Calculated properties

We ran GGA-PBEsol on Li2ClF (P4/mmm) and found that its alloy formation enthalpy from the Fm-3m parent compounds LiF and LiCl is 170.3 meV atom⁻¹.